Simulation summary

We ran ωB97M(2) with measured sublimation enthalpies on the reaction MoCp(CO)2(NO)(g) + 5/2 CH3OH(g) → Mo(s) + CpH(g) + 9/2 HCHO(g) + NO(g) (remark: the same calculation in ωB97M-V missed its lab check) and found that its ΔrH(298 K) is 5.12 eV.
When the reaction Ru(cymene)(tmm)(g) + 7/2 chd(g) → Ru(s) + 35/6 C6H6(g) + 13/2 H2(g) (chd: 1,3-cyclohexadiene, cymene: p-cymene, tmm: trimethylenemethane) is calculated with ωB97M-V with measured sublimation enthalpies (remark: this method missed its lab check), the ΔrH(298 K) is -0.97 eV.